Calculated properties

Calculations on a vacancy of Si next to interstitial H in beta-Si3N4 [P63/m] (net spin 0 μB at charge +1 and 1 μB at charge 0, in a metastable form at charge 0) with HSE06 hybrid DFT (remark: the same atoms are lower as another defect) yield a mass-weighted displacement ΔQ between the charge states (+1/0) of 1.63 amu^½ Å and a largest displacement of an atom between the charge states (+1/0) of 0.31 Å. With HSE06 hybrid DFT, we obtain for a copper–vacancy defect pair (Cu_{Zn}–v_{O}) in wurtzite ZnO [No. 186] (total magnetic moment 1 μB for q = +2 and 0 μB for q = +1) a mass-weighted displacement ΔQ between the charge states (+2/+1) of 2.62 amu^½ Å and a largest displacement of an atom between the charge states (+2/+1) of 0.22 Å.